{"formula": "Cr2SbAsO6", "sg": "R3", "case": "metal: Li", "xc": "DFT-r2SCAN", "onset voltage of reduction relative to lithium [V]": 2.65, "Q_red (first step, Li uptake) [mAh/g]": 76}